Crystal & Symmetry & Case & Theory & Remark & Result & experiment \\
\hline
rhombohedral intermetallic Sc$_{2}$MoAl$_{3}$ & #166 & - & optB88-vdW & - & density of states within about 0.2 eV of the Fermi level 0.801 states/eV per atom & - \\
triclinic BrCl$_{5}$Li$_{2}$Sr$_{2}$ & #1 & - & r2SCAN & doubtful: two programs disagree under PBEsol & hole mass (harmonic mean over directions) 2.166 m_e & - \\
alpha-AuTi & - & +1.6% [001] uniaxial strain & HSE06 & - & density of states within about 0.2 eV of the Fermi level 0.391 states/eV per atom; mean Fermi velocity 5.702 10⁵ m/s; energy relative to the unstrained cell 1.557 meV/atom; uniaxial stress, positive in tension 1.703 GPa & - \\
CdLa2SiO6 & R-3 & - & PBEsol & - & volume 12 Å³ per atom & - \\
monoclinic AlLaSSe & #6 & ε$_{biax}$ = +1.6% in the (001) plane & rSCAN & - & volume 24 Å³ per atom & - \\
monoclinic intermetallic Sc$_{2}$CoRu$_{2}$Ir & #12 & - & revTPSS & - & net magnetic moment 0.2 μB per atom & - \\
trigonal intermetallic CaMg$_{2}$Bi$_{2}$ & #164 & ε$_{biax}$ = +0.75% in the (0001) plane & vdW-DF3-opt2 & - & energy relative to the unstrained cell 0.853 meV/atom; mean in-plane stress, positive in tension 0.618 GPa & - \\
CuAu-ordered AlCuSe$_{2}$ & #115 & - & r2SCAN & - & elastic constant C33 99.02 GPa; elastic constant C44 41.77 GPa; Poisson's ratio (Hill average) 0.309; longitudinal speed of sound in a polycrystal 4.907 km/s; transverse speed of sound in a polycrystal 2.580 km/s; elastic Debye temperature 308.6 K & - \\
LiNiTe2 & R-3m & - & AM05 & - & density of states within about 0.2 eV of the Fermi level 0.698 states/eV per atom; mean Fermi velocity 4.625 10⁵ m/s & - \\
orthorhombic intermetallic PtPd$_{2}$ & #63 & -1.5% [001] uniaxial strain & r2SCAN & - & lowest optical phonon at the zone centre (negative if imaginary) 99.32 cm⁻¹ & - \\
Sr & Im-3m & - & PBEsol & - & density of states within about 0.2 eV of the Fermi level 1.145 states/eV per atom; mean Fermi velocity 2.921 10⁵ m/s; shear modulus (Hill average) 7.38 GPa; Young's modulus (Hill average) 18.61 GPa; energy relative to the fcc structure 0.97 meV/atom; Poisson's ratio (Hill average) 0.260 & Sr (fcc, Fm-3m): Young's modulus 16 GPa, Poisson's ratio 0.28 (polycrystal); Sr (α (fcc), Fm-3m): shear modulus 6.2 GPa \\
orthorhombic Al$_{5}$N$_{3}$O$_{3}$ & #25 & - & PBEsol & - & bulk modulus 125 GPa & - \\
trigonal hafnium titanium sulfide (HfTi$_{2}$S$_{6}$) & #162 & - & r²SCAN+D3(BJ) & without LO-TO splitting & highest zone-center phonon frequency 358 cm⁻¹ & - \\
trigonal tantalum zirconium carbide (TaZrC) & #157 & - & vdW-DF-cx & - & formation energy -0.6 eV per atom & - \\
cubic intermetallic ZrPd$_{2}$Ga & #225 & - & PET-OMat-S (machine-learned potential) & - & lowest optical phonon at the zone centre (negative if imaginary) 55.20 cm⁻¹ & - \\
rhombohedral Li$_{2}$O$_{6}$SiTe & #146 & - & r²SCAN+rVV10 & - & mean electron effective mass 0.67 electron masses & - \\
orthorhombic barium copper silicide (BaCu$_{2}$Si) & #59 & - & PBEsol & - & resistivity at 300 K 35 μΩ cm & - \\
rhombohedral intermetallic BaPd$_{2}$Sn & #166 & - & MACE-MPA-0 (machine-learned potential) & without LO-TO splitting & highest zone-center phonon frequency 159 cm⁻¹ & - \\
trigonal GaIn$_{5}$P$_{4}$Sb$_{2}$ & #156 & - & r2SCAN & - & formation energy -0.3 eV per atom & - \\
BaTiAs2S8 & P-3 & - & HSE06 & - & mean electron effective mass 1.26 electron masses & - \\
rhombohedral graphite (C) & - & P = 1.5 GPa & r²SCAN+rVV10 & - & change in volume -3.006 % & - \\
triclinic CdMgSSe & #1 & - & rev-vdW-DF2 & doubtful & hole mass (harmonic mean over directions) 0.500 m_e & - \\
rhombohedral BrCsI$_{2}$ & #166 & - & PET-MAD-S 1.6 (machine-learned potential) & without LO-TO splitting & highest zone-center phonon frequency 132 cm⁻¹ & - \\
L12 Fe3Pt & Pm-3m & - & r2SCAN & without LO-TO splitting & highest zone-center phonon frequency 276 cm⁻¹ & - \\
tetragonal intermetallic MoCu$_{2}$ & #139 & - & PBEsol & - & density of states within about 0.2 eV of the Fermi level 0.617 states/eV per atom; mean Fermi velocity 5.403 10⁵ m/s; shear modulus (Hill average) 72.51 GPa; Young's modulus (Hill average) 194.6 GPa; elastic constant C11 304.8 GPa; elastic constant C12 143.6 GPa & - \\
orthorhombic Al$_{3}$BP$_{4}$ & #38 & - & HSE06 & - & calculated band gap 1.7 eV & - \\
orthorhombic aluminum oxide (AlO) & #44 & - & r2SCAN & - & lowest optical phonon at the zone centre (negative if imaginary) 172.7 cm⁻¹ & - \\
MgCrTeO6 & P312 & - & HSEsol & - & net magnetic moment 0.2 μB per atom & - \\
rhombohedral lutetium yttrium aluminum oxide (Lu$_{2}$YAlO$_{6}$) & #148 & - & r2SCAN & - & elastic constant C33 202.6 GPa; elastic constant C44 52.50 GPa; Poisson's ratio (Hill average) 0.269; longitudinal speed of sound in a polycrystal 5.648 km/s; transverse speed of sound in a polycrystal 3.173 km/s; elastic Debye temperature 455.2 K & - \\
orthorhombic yttrium aluminum nitride (Y$_{2}$AlN$_{3}$) & #71 & ε$_{biax}$ = +0.8% in the (010) plane & optB86b-vdW & - & volume 13 Å³ per atom & - \\
C2BiSbO6 & R3m & - & HSE06+D3 & - & density 5.557 g/cm³; mean distance to the nearest neighbour 1.524 Å; lattice constant a 4.992 Å; lattice constant c 18.72 Å; mean distance from Bi to its 6 nearest neighbours 2.502 Å; mean distance from Sb to its 6 nearest neighbours 2.502 Å & - \\
hexagonal lithium strontium phosphide (LiSrP) & #187 & ε$_{biax}$ = -2.4% in the (11-20) plane & PBEsol & - & energy relative to the unstrained cell 8.936 meV/atom; mean in-plane stress, positive in tension -2.859 GPa & - \\